When the etch step (*N)2(*NH)Si(OH) + HF(g) + HF(g) → (*N)(*NH)SiF(OH) + *NH + HF(g) (HF breaking the Si-N back bond (to *N), with a second HF as the proton's relay) on β-Si3N4(0001) surface with 6.0 OH groups and 6.0 NH groups per nm² (supercell cross-section 1.50 nm²) is calculated with rev-vdW-DF2//r2SCAN+rVV10 (remark: not checked against measurements; a better way to the gas may need less; the surface is metastable, as it has a lower form), the desorption energy of the gaseous product is 0.54 eV.

When an O atom (bonded to 2 Si at 1.62 Å with an angle of 123°; 4.8 Å from the defect's centre; 5.7 Å into the amorphous SiO2 from the interface) at an O vacancy (charge 0; 3.2 Å into the amorphous SiO2 from the interface) in a stack of SiO2 on InGaZnO4 (both amorphous) is calculated with PBEsol ΔSCF on HSE06 geometries (remark: atoms' shifts narrowly missed their lab check; one small model of the interface), the core-level O 1s binding-energy shift (relative to the same atom without the defect) is -0.02 eV, the initial-state part of the O 1s shift (relative to the same atom without the defect) is -0.03 eV and the final-state (screening) part of the O 1s shift (relative to the same atom without the defect) is 0.01 eV.

We ran r2SCAN+rVV10 on the reaction P(SiH3)3(g) → P(SiH3)2* + SiH3* (dissociative adsorption) at the two atoms of one dimer (bare Si and bare Si) on (001)-oriented Si with an otherwise Cl-saturated 2×1 surface reconstruction (slab area 2.36 nm² per cell) (remark: this method missed its lab check on barriers) and found that its activation barrier (from the adsorbed state) is 0.29 eV, its transition-state energy (relative to the separated reactants) is -1.07 eV, its reverse barrier is 1.18 eV and its overall barrier (largest rise from any state to a later one) is 0.29 eV.

When the Zr_Ga–V_Ga pair in beta-gallia [C2/m] (charge -2, on the Ga site with 4 O at 1.84 to 1.87 Å, atom: O with 2 Ga at 1.96 Å and 1 Zr at 2.05 Å, 2.0 Å from the defect) is calculated with PBEsol ΔSCF on r2SCAN geometries (remark: such values missed their lab check), the core-level O 1s binding-energy shift (relative to the same site in the perfect crystal) is -1.18 eV and the core-level O 1s binding-energy shift (relative to the mean over O's sites in the perfect crystal) is -1.40 eV.

We ran r2SCAN with HSE06 band edges on the point defect Ag_La in cubic lanthanum(III) oxide [Ia-3] (at the 24d position, 6 × O at ⟨d⟩ = 2.45 Å) (remark: a charge may not be stable; such peaks were too low in GaN) and found that its emission peak if radiative (electron capture at charge -1) is 1.77 eV.

We ran r2SCAN+rVV10 on r2SCAN geometries on brittle cleavage along a (111) sheet of Ca solutes occupying Rh lattice sites in Rh (metallic rhodium) [Fm-3m] (Ca areal density 4.0 nm⁻², i.e. 1 per 4 in-plane primitive cells, uncharged cell, interlayer spacing 2.19 Å at the cut) (remark: the same calculation in r2SCAN missed its lab check; r2SCAN probably overstates the clean faces' magnetism) and found that its change in the relaxed work of separation per Ca atom (its segregation energy from the crystal to the new surface, negative if it embrittles) is -1.97 eV and its relative change in the relaxed work of separation (from the pure crystal's) is -23.7 %.

When an In atom (bonded to 6 O; 3.68 Å from the defect) at an O vacancy holding two H (charge +2; as one H on metal and a hydroxyl; the missing O was bonded to 1 In and 2 Zn; nearest metals Zn at 1.9 Å, Zn at 2.0 Å, In at 2.2 Å, Zn at 2.7 Å and Zn at 3.1 Å) in amorphous multicomponent oxide with In, Ga and Zn cations in a mole ratio of 5:1:6 is calculated with DFT-r2SCAN (remark: such values missed their lab check, which had only other elements; a learned potential made the glass), the quadrupole coupling C_Q of ¹¹⁵In is -76 MHz and the field-gradient asymmetry η is 0.64.

When an ordered monolayer of the carboxylic acid C5H10O2 (R-COOH → RCOO* + H*, R = butyl, H* on a surface anion) on clean rutile GeO2(110) slab (4.2 molecules/nm², 3 per cell) is calculated with rev-vdW-DF2 (remark: this kind of calculation missed its lab check; sensitive to the slab's thickness; such tilts were far too large; protons moved, so the layer isn't quite the equation's product), the mean tilt of the tails from the surface normal is 56.7 degrees.

When the Nb_Zr–O_i pair in baddeleyite (zirconium oxide) (charge 0, spin 1/2, about C1 symmetry, nucleus: Zr with 8 O at 2.05 to 2.38 Å, 2.19 Å from the atom with the most spin) is calculated with r2SCAN on HSE06 geometries (remark: this charge is never the stable one; the isotropic part lacks core polarization; in a test radical the isotropic part was over 25% off the all-electron value), the axial ⁹¹Zr hyperfine coupling b (A∥ = a + 2b) is 0.48 MHz.

We ran PBEsol on HSE06 geometries on the S_O–V_O pair in baddeleyite-type hafnium dioxide (charge +1, spin 1/2, on the O site with 3 Hf at a mean 2.08 Å and the O site with 3 Hf at a mean 2.08 Å, about C1 symmetry, nucleus: Hf with 6 O at 2.03 to 2.24 Å and 1 S at 3.24 Å, 3.43 Å from the atom with the most spin) and found that its net spin on the atom (in its Voronoi cell) is 0.204 electrons.

When 2H-MoS2 (P63/mmc) with As on 1.56% of the S sites (5.8×10²⁰ cm⁻³) (bulk layered crystal, periodic array of neutral dopants, at the undoped r2SCAN+rVV10 lattice, no spin-orbit coupling) is calculated with r2SCAN on r2SCAN+rVV10 geometries (remark: not checked against measurements), the shift of the valence band edge on doping (aligned at the host's cores) is 0.056 eV, the spectral weight kept by the valence band edge is 97 %, the share of the valence band edge on As is 1.5 %, the shift of the conduction band edge on doping (aligned at the host's cores) is 0.014 eV, the spectral weight kept by the conduction band edge is 98 % and the share of the conduction band edge on As is 0.2 %.

When non-crystalline In-Ga oxide of metal composition In:Ga = 2:1 (quenched sample no. 3, free of defects) is calculated with LAK ΔSCF on r2SCAN geometries (remark: such values missed their lab check; a learned potential made the glass), the change in the mean binding-energy difference O 1s less In 3d (relative to crystalline In2O3) is -0.12 eV and the change in the mean binding-energy difference O 1s less Ga 2p (relative to crystalline β-Ga2O3) is -0.52 eV.

We ran PBEsol on r2SCAN geometries on an additional beryllium atom in the amorphous Zr41Si11N48 matrix (relaxed from the largest voids, site-averaged) (remark: not checked against measurements; a learned potential made the glass; the glass settled further at some sites) and found that its solution energy (against bulk Be) is -0.48 eV.

We ran DFT-r2SCAN on CoSi [P213] (B20 structure, in shear on (001) along [100], other stresses relaxed) and found that its distance between the Co-Co neighbours that the load stretches most (at 0% shear strain) is 2.695 Å, its distance between the Co-Co neighbours that the load stretches most (at 1.4% shear strain) is 2.714 Å, its distance between the Co-Co neighbours that the load stretches most (at 3.5% shear strain) is 2.744 Å, its distance between the Co-Co neighbours that the load stretches most (at 7% shear strain) is 2.798 Å, its distance between the Co-Co neighbours that the load stretches most (at 10.5% shear strain) is 2.859 Å and its distance between the Co-Co neighbours that the load stretches most (at 14% shear strain) is 2.937 Å.

We ran optB88-vdW//rev-vdW-DF2 on the reaction CHCHCCHCH* → CHCHCCHC* + H* on Al-terminated NiAl(100) (remark: not checked against measurements) and found that its reaction energy (each species adsorbed separately) is 0.89 eV.

We ran r2SCAN with a full core hole on an O atom (of a hydroxyl; neighbours Zn at 2.06 Å (which has 4 O), Zn at 2.21 Å (4 O), Zn at 2.30 Å (5 O); H at 0.973 Å; 0.97 Å from the defect) at interstitial H (charge +1; as a hydroxyl; nearest metals Zn at 2.5 Å, Zn at 2.5 Å, Zn at 2.7 Å, Zn at 2.9 Å and Zn at 3.2 Å) in amorphous Ga-Zn oxide (Ga:Zn = 1:2) (1 eV broadening, energy scale calibrated to ZnO's measured peak) (remark: such values missed their lab check; a learned potential made the glass; includes a lasting rearrangement of the glass) and found that its onset of the O K-edge absorption (where the cross-section reaches 0.25 Mb) is 533.27 eV, its centroid of the O K-edge absorption (over 528 to 548 eV) is 538.66 eV, its peak energy of the O K-edge absorption (1st of 2 peaks) is 535.5 eV and its peak energy of the O K-edge absorption (2nd of 2 peaks) is 537.9 eV.

When C on O's site next to F on O's site in α-quartz SiO2 [P3221] (net spin 1 μB at charge 0 and 0 μB at charge -1) is calculated with DFT-r2SCAN (remark: such values missed their lab check), the relaxation energy (charge 0, from the geometry of charge -1) is 1.14 eV, the Huang Rhys factor (charge 0, from the geometry of charge -1) is 19, the effective phonon energy (charge 0, along the 0/-1 configuration coordinate) is 50 meV, the relaxation energy (charge -1, from the geometry of charge 0) is 1.17 eV, the Huang Rhys factor (charge -1, from the geometry of charge 0) is 18 and the effective phonon energy (charge -1, along the 0/-1 configuration coordinate) is 54 meV.

When Be on Ga's site next to a vacancy of Ga in wurtzite GaN [P63mc] (net spin 3 μB at charge -1 and 2 μB at charge -2, in a metastable form at charge -2) is calculated with r2SCAN + one-dimensional multiphonon theory with HSE06 coupling (remark: the spin is unsure; from an extrapolated curve; other routes probably dominate; such values missed their lab check badly, and real capture can be far faster), the direct multiphonon capture cross-section at 300 K (hole capture at charge -2) is 4.7e-18 cm².

When a substrate-free layer, 2.32 nm thick, parallel to the (0001) plane of VSi2 (vanadium disilicide) [P6_222] (11 atomic layers thick, [11-20] transport direction, T = 300 K) is calculated with PBEsol on rescaled r2SCAN geometries (remark: not checked against measurements), the ballistic conductance per width is 10.9 G₀/nm, the ballistic conductance per cross-sectional area is 0.364 ×10¹⁵ S/m², the ratio to the bulk's ballistic conductance per area is 0.845, the ratio to the bulk's conductivity (at the same constant relaxation time) is 0.741 and the share of the ballistic conductance in the majority spin channel is 48 %.

We ran r2SCAN+rVV10 on the reaction Ga(CH3)3(g) → Ga(CH3)2* + CH3* (dissociative adsorption; Ga(CH3)2 goes to the N rest atom and CH3 to the In adatom) at an adatom and the nearest rest atom (bare In and bare N) on clean InN(000-1)-(2×2) with In adatoms (periodic surface cell, 1.30 nm²) (remark: not checked against measurements) and found that its adsorption energy before reaction (negative if bound) is -2.39 eV and its reaction energy (from the separated reactants to the product) is -3.27 eV.

We ran r2SCAN+rVV10 on ZrO2:Ca (Pca2₁, 6.25% cation-site substitution, 3.12% of O sites vacant for charge balance) ((001) film, in-plane biaxial strain 0%, a single quasi-random Zr30Ca2O62 configuration, best (lowest) unconstrained path found for reversing P in 32 f.u.) (remark: not checked against measurements; the polar phase is strongly distorted) and found that its switching barrier is 59.8 meV per formula unit.

When Mn at the (11-24)[1-100] symmetric tilt grain boundary in hcp Ru (substituting on the most compressed Ru site, one solute atom per 0.65 nm²) is calculated with DFT-r2SCAN (remark: this method missed its lab check), the segregation energy from a substitutional site in bulk Ru (negative if bound) is -0.11 eV.

We ran RPBE//rev-vdW-DF2 on the surface reaction MoO2I2* + Al* ⟶ MoO2I* + AlI* on the Mo(111) slab (remark: a bond is so stretched that an adsorbate may be little more than its pieces; the barrier may be far too high, as the path may not begin at the reactant's lowest pose) and found that its activation barrier from the separately adsorbed reactants is 0.97 eV.

When the point defect W_Si in zinc blende carborundum (3C polytype, charge +1, spin 1/2, about D2d symmetry, nucleus: C with 4 Si at 1.88 to 1.89 Å, 3.63 Å from the atom with the most spin, mean of 4 alike) is calculated with DFT-HSE06, the principal ¹³C hyperfine value (smallest in size) is -0.27 MHz, the principal ¹³C hyperfine value (middle in size) is -0.96 MHz, the principal ¹³C hyperfine value (largest in size) is -1.13 MHz and the core-polarization part of the isotropic ¹³C hyperfine coupling is 0.08 MHz.

When the Mg_Al–N_O pair in alpha-aluminium oxide [R-3c] (charge +1, spin 1/2, about C1 symmetry, nucleus: Al with 5 O at 1.85 to 1.97 Å and 1 N at 1.93 Å, 1.93 Å from the atom with the most spin) is calculated with DD-PBE0 on HSE06 geometries, the quadrupole coupling eQVzz/h of ²⁷Al is -5.19 MHz and the net spin on the atom (in its Voronoi cell) is -0.004 electrons.

When the reaction Hf(NH)I2* + H* → Hf(NH)I* + HI* on Hf/N-terminated HfN(100) is calculated with rev-vdW-DF2 (remark: the saddle is mainly another motion than the bond's breaking; a reactant or product has no intact minimum), the Hf-I distance in the transition state (breaking bond) is 5.29 Å, the I-H distance in the transition state (forming bond) is 1.68 Å, the magnitude of the transition state's imaginary frequency (rigid slab) is 170 cm-1, the net Bader charge on the adsorbate in the transition state is -0.58 e and the zero-point correction to the forward barrier is -0.05 eV.

We ran harmonic transition-state theory on optB88-vdW//rev-vdW-DF2 on CF3CHO(a) → CF3CO(a) + H(a) on the Ir(111) surface with a preadsorbed nitrogen density of 3.9 atoms/nm² (cell cross-section 1.03 nm^2) (remark: the same calculation in rev-vdW-DF2 missed its lab check on clean surfaces' barriers; any barrier to entering the layer is left out) and found that its log10 of the reaction probability per collision from the gas (300 °C, if the layer doesn't block it) is -0.4.

When the etch step (*Ge)GeH3 + *Ge-H → *Ge + *Ge + GeH4(g) (GeH4 leaving, with a neighbour's H; once the site has reacted with 2 H2) on H-terminated Ge(100)-(2×1) (one H per dimer atom) (supercell cross-section 1.28 nm²) is calculated with transition-state theory on HSE06-D3(BJ)//r2SCAN+rVV10 with a ωB97M-V cluster correction (remark: r2SCAN+rVV10 missed its lab check on barriers), the log10 of the rate constant of crossing the barrier in s⁻¹ (25 °C) is -13.0, the log10 of the rate constant of crossing the barrier in s⁻¹ (250 °C) is -1.5 and the log10 of the rate constant of crossing the barrier in s⁻¹ (600 °C) is 4.7.

When gaseous WSF3 (name: trifluorosulfidotungsten) is calculated with G0W0@ωB97X-D3(BJ)//ωB97X-D3(BJ) (remark: not checked against measurements), the binding energy of occupied level 1 (counted from the highest, with levels of like energy grouped) is 8.8 eV, the binding energy of occupied level 2 (counted from the highest, with levels of like energy grouped) is 11.2 eV, the binding energy of occupied level 3 (counted from the highest, with levels of like energy grouped) is 11.2 eV, the binding energy of occupied level 4 (counted from the highest, with levels of like energy grouped) is 11.6 eV, the binding energy of occupied level 5 (counted from the highest, with levels of like energy grouped) is 12.5 eV and the binding energy of occupied level 6 (counted from the highest, with levels of like energy grouped) is 15.4 eV.

We ran r2SCAN-D4/SMD//B3LYP-D4 on the aqueous cleavage of the Si-O bond of SiF3-OZr(OH)3 (a cluster model of a silicate of Zr) by HF2⁻ (3 further explicit waters, etchant at 1 mol/L, associative path) (remark: this method missed its lab check; includes the metal's uptake of water; the metal may hold too few waters; forms with a further bridge, which can be much lower, were left out) and found that its Gibbs energy of the third intermediate relative to the separated reactants (adduct, 25 °C) is -87.2 kJ/mol, its Gibbs energy of the fourth transition state relative to the separated reactants (Si-O breaks, 25 °C) is -34.0 kJ/mol and its Gibbs energy of the product complex relative to the separated reactants (25 °C) is -48.3 kJ/mol.

We ran DFT-HSE06 on a bromine dopant on an arsenic site in CuAu-ordered GaAlAs<sub>2</sub> (ordered phase of the alloy) (remark: a further charge may be stable) and found that its highest stable charge is 2 e and its lowest stable charge is 0.00 e.

We ran DD-r2SCAN on the Ge_C–Mg_C pair in C (carbon) [Fd-3m] (total spin moment of 0 μB in the 0 charge state and 1 μB in the -1 charge state) (remark: it has rearranged away from the named sites; the carrier changes its orbital on the way; from an extrapolated curve; such barriers missed their lab check, and real ones can be far lower) and found that its classical capture barrier from the configuration-coordinate curves (electron capture at charge 0) is 0.12 eV.